| Crystal | System | Method | Remark | Calculated mean energy of the majority-spin Re d level in the gap (above the valence band edge) [eV] | Calculated bottom of the majority-spin Re d level in the gap (above the valence band edge) [eV] | Calculated top of the majority-spin Re d level in the gap (above the valence band edge) [eV] | Filling of the majority-spin Re d level in the gap [%] | Share on Re of the majority-spin Re d level in the gap [%] |
|---|---|---|---|---|---|---|---|---|
| R3m InGaZnO4 with 11.1% of the In atoms replaced by Re (1.4×10²¹ cm⁻³) | Ga/Zn layer-ordered crystal, periodic neutral dopants, pristine r2SCAN cell, no SOC | HSE06 on r2SCAN geometries | not checked against measurements | 1.05 | 0.91 | 1.13 | 100 | 65 |